DFT results

Crystal	Space group	Theory	Result
Ca<sub>3</sub>O<sub>12</sub>Ti<sub>5</sub>	R-3c	r2SCAN+U	formation enthalpy -3.37 eV per atom
O<sub>4</sub>TeZn	P2<sub>1</sub>/c	an optimally tuned hybrid (PBE-based)	tuned short-range exact-exchange mixing parameter 25.4 %; spread of the WF selected for tuning 0.85 Å²